compound & symmetry & case & method & result \\
\hline
manganese sulfide & P4$_2$/mnm & in the unit cell of CdS & PBEsol+DMFT & highest long-lived on-site d-electron moment in the paramagnetic (PM) phase 4.829 Bohr magnetons; highest instantaneous on-site magnetic moment of the d electrons 4.846 Bohr magnetons \\
orthorhombic Hf2MoTiO8 & No. 21 & - & PBEsol+DMFT & highest long-lived on-site d-electron moment in the paramagnetic (PM) phase 1.758 Bohr magnetons; highest instantaneous on-site magnetic moment of the d electrons 2.141 Bohr magnetons \\
intermetallic CrAg$_4$ & P$\bar{1}$ & - & PBEsol+DMFT & highest long-lived on-site d-electron moment in the paramagnetic (PM) phase 4.512 Bohr magnetons; highest instantaneous on-site magnetic moment of the d electrons 4.570 Bohr magnetons \\
La$_2$Rh$_4$FeP$_3$ (lanthanum rhodium iron phosphide) & P$\bar{4}$m2 & - & PBEsol+DMFT & highest long-lived on-site d-electron moment in the paramagnetic (PM) phase 2.463 Bohr magnetons; highest instantaneous on-site magnetic moment of the d electrons 2.701 Bohr magnetons \\
Au$_2$Co$_2$TeO$_6$ & C2/m & - & PBEsol+DMFT & highest long-lived on-site d-electron moment in the paramagnetic (PM) phase 2.873 Bohr magnetons; highest instantaneous on-site magnetic moment of the d electrons 2.899 Bohr magnetons \\
Rb$_3$NiH$_6$ (rubidium nickel hydride) & Fm$\bar{3}$m & - & PBEsol+DMFT & highest long-lived on-site d-electron moment in the paramagnetic (PM) phase 0.102 Bohr magnetons; highest instantaneous on-site magnetic moment of the d electrons 0.949 Bohr magnetons; mass enhancement m*/m 1.085 \\
intermetallic MnAu$_3$Cu & C2/c & - & PBEsol+DMFT & highest long-lived on-site d-electron moment in the paramagnetic (PM) phase 3.789 Bohr magnetons; highest instantaneous on-site magnetic moment of the d electrons 3.886 Bohr magnetons \\
intermetallic TiWMn$_4$ & F$\bar{4}$3m & - & PBEsol+DMFT & highest long-lived on-site d-electron moment in the paramagnetic (PM) phase 0.533 Bohr magnetons; highest instantaneous on-site magnetic moment of the d electrons 2.051 Bohr magnetons; mass enhancement m*/m 1.488 \\
tetragonal TiCrIr6 & No. 123 & - & PBEsol+DMFT & highest long-lived on-site d-electron moment in the paramagnetic (PM) phase 0.629 Bohr magnetons; highest instantaneous on-site magnetic moment of the d electrons 2.131 Bohr magnetons; mass enhancement m*/m 1.244 \\
intermetallic CoAl$_2$ & Fm$\bar{3}$m & - & PBEsol+DMFT & highest long-lived on-site d-electron moment in the paramagnetic (PM) phase 0.130 Bohr magnetons; highest instantaneous on-site magnetic moment of the d electrons 1.305 Bohr magnetons; mass enhancement m*/m 1.256 \\
LiZrCoSi (lithium zirconium cobalt silicide) & F$\bar{4}$3m & in the unit cell of LiZrIrSi & PBEsol+DMFT & highest long-lived on-site d-electron moment in the paramagnetic (PM) phase 0.039 Bohr magnetons; highest instantaneous on-site magnetic moment of the d electrons 1.411 Bohr magnetons \\
intermetallic RuIrCo$_4$ & C2/m & - & PBEsol+DMFT & highest long-lived on-site d-electron moment in the paramagnetic (PM) phase 1.197 Bohr magnetons; highest instantaneous on-site magnetic moment of the d electrons 1.789 Bohr magnetons; mass enhancement m*/m 2.660 \\
SnV$_2$S$_5$Te & P3m1 & +0.5% (0001) biaxial strain & PBEsol+DMFT & highest long-lived on-site d-electron moment in the paramagnetic (PM) phase 0.670 Bohr magnetons; highest instantaneous on-site magnetic moment of the d electrons 1.912 Bohr magnetons; mass enhancement m*/m 1.618 \\
intermetallic MgZrCo$_2$ & Fm$\bar{3}$m & - & PBEsol+DMFT & highest long-lived on-site d-electron moment in the paramagnetic (PM) phase 0.137 Bohr magnetons; highest instantaneous on-site magnetic moment of the d electrons 1.390 Bohr magnetons; mass enhancement m*/m 1.379 \\
MnIr$_3$O$_8$ (manganese iridium oxide) & R$\bar{3}$m & uniaxial strain ε = -1% along [11$\bar{2}$0] & PBEsol+DMFT & highest long-lived on-site d-electron moment in the paramagnetic (PM) phase 3.109 Bohr magnetons; highest instantaneous on-site magnetic moment of the d electrons 3.295 Bohr magnetons \\
Ta2MoSe4Te2 & P3m1 & +3% biaxial strain in the (0001) plane & PBEsol+DMFT & highest long-lived on-site d-electron moment in the paramagnetic (PM) phase 0.080 Bohr magnetons; highest instantaneous on-site magnetic moment of the d electrons 1.794 Bohr magnetons; mass enhancement m*/m 1.020 \\
intermetallic MgCoIrSn & F$\bar{4}$3m & in the unit cell of MgRuIrSn & PBEsol+DMFT & highest long-lived on-site d-electron moment in the paramagnetic (PM) phase 0.543 Bohr magnetons; highest instantaneous on-site magnetic moment of the d electrons 1.437 Bohr magnetons; mass enhancement m*/m 2.024 \\
CoCu3Al4 & P4/mmm & - & PBEsol+DMFT & highest long-lived on-site d-electron moment in the paramagnetic (PM) phase 0.245 Bohr magnetons; highest instantaneous on-site magnetic moment of the d electrons 1.302 Bohr magnetons; mass enhancement m*/m 1.286 \\
ScCu$_3$O$_6$ (scandium copper oxide) & Cmmm & uniaxial strain ε = -1.5% along [010] & PBEsol+DMFT & highest long-lived on-site d-electron moment in the paramagnetic (PM) phase 0.395 Bohr magnetons; highest instantaneous on-site magnetic moment of the d electrons 1.010 Bohr magnetons; mass enhancement m*/m 1.617 \\
V3WCN2 & Imm2 & +2.4% biaxial strain in the (010) plane & PBEsol+DMFT & highest long-lived on-site d-electron moment in the paramagnetic (PM) phase 0.308 Bohr magnetons; highest instantaneous on-site magnetic moment of the d electrons 1.821 Bohr magnetons; mass enhancement m*/m 1.353 \\
VZnGa & P63/mmc & - & PBEsol+DMFT & highest long-lived on-site d-electron moment in the paramagnetic (PM) phase 1.338 Bohr magnetons; highest instantaneous on-site magnetic moment of the d electrons 2.329 Bohr magnetons; mass enhancement m*/m 2.594 \\
MnFe3Ni8 & Fmmm & - & PBEsol+DMFT & highest long-lived on-site d-electron moment in the paramagnetic (PM) phase 3.144 Bohr magnetons; highest instantaneous on-site magnetic moment of the d electrons 3.402 Bohr magnetons \\
Pt$_2$PdTeSe$_5$ & Cm & - & PBEsol+DMFT & highest long-lived on-site d-electron moment in the paramagnetic (PM) phase 0.045 Bohr magnetons; highest instantaneous on-site magnetic moment of the d electrons 0.908 Bohr magnetons; mass enhancement m*/m 1.024 \\
intermetallic MoW$_6$Al & P4/mmm & - & PBEsol+DMFT & highest long-lived on-site d-electron moment in the paramagnetic (PM) phase 0.000 Bohr magnetons; highest instantaneous on-site magnetic moment of the d electrons 1.711 Bohr magnetons; mass enhancement m*/m 1.007 \\
intermetallic YTi$_2$Ir$_2$ & I4/mmm & - & PBEsol+DMFT & highest long-lived on-site d-electron moment in the paramagnetic (PM) phase 0.122 Bohr magnetons; highest instantaneous on-site magnetic moment of the d electrons 1.583 Bohr magnetons; mass enhancement m*/m 1.087 \\
WC-type niobium nitride & P$\bar{6}$m2 & - & PBEsol+DMFT & highest long-lived on-site d-electron moment in the paramagnetic (PM) phase 0.031 Bohr magnetons; highest instantaneous on-site magnetic moment of the d electrons 1.567 Bohr magnetons \\
HgMn$_6$S$_7$ (mercury manganese sulfide) & I$\bar{4}$m2 & - & PBEsol+DMFT & highest long-lived on-site d-electron moment in the paramagnetic (PM) phase 4.793 Bohr magnetons; highest instantaneous on-site magnetic moment of the d electrons 4.814 Bohr magnetons \\
LaCuO3 & Pm-3m & - & PBEsol+DMFT & highest long-lived on-site d-electron moment in the paramagnetic (PM) phase 0.093 Bohr magnetons; highest instantaneous on-site magnetic moment of the d electrons 0.939 Bohr magnetons; mass enhancement m*/m 1.291 \\
RuInO$_4$ (ruthenium indium oxide) & P2$_1$/c & - & PBEsol+DMFT & highest long-lived on-site d-electron moment in the paramagnetic (PM) phase 2.288 Bohr magnetons; highest instantaneous on-site magnetic moment of the d electrons 2.628 Bohr magnetons \\
paramontroseite vanadium dioxide & - & -2.4% (010) biaxial strain, out-of-plane dimension fixed & PBEsol+DMFT & highest long-lived on-site d-electron moment in the paramagnetic (PM) phase 0.678 Bohr magnetons; highest instantaneous on-site magnetic moment of the d electrons 1.584 Bohr magnetons; mass enhancement m*/m 2.065 \\
Mg2CrN3 & C2/c & on the lattice of Mg2WN3 & PBEsol+DMFT & highest long-lived on-site d-electron moment in the paramagnetic (PM) phase 1.025 Bohr magnetons; highest instantaneous on-site magnetic moment of the d electrons 1.934 Bohr magnetons; mass enhancement m*/m 3.173 \\
HfTi$_5$Ga$_2$O$_2$ (hafnium titanium gallium oxide) & Amm2 & - & PBEsol+DMFT & highest long-lived on-site d-electron moment in the paramagnetic (PM) phase 0.190 Bohr magnetons; highest instantaneous on-site magnetic moment of the d electrons 1.616 Bohr magnetons; mass enhancement m*/m 1.223 \\